First-principles data

crystal & symmetry & case & method & result \\
\hline
MgZn3Se4 & P-4m2 & on the lattice of MgZn3S4 & DFT-r2SCAN & average nearest-neighbor distance ⟨d$_{NN}$⟩ 2.354 Å; mean Se-site bond distance (CN = 4) 2.363 Å \\
La$_6$Sb$_3$Se$_2$S & C2/m, #12 & +3% uniaxial strain along [010], other dimensions held & DFT-r2SCAN & average nearest-neighbor distance ⟨d$_{NN}$⟩ 3.134 Å; d$_{min}$(La–first shell) 3.091 Å; maximum first-shell La–neighbour separation r$_{max}$ 3.260 Å \\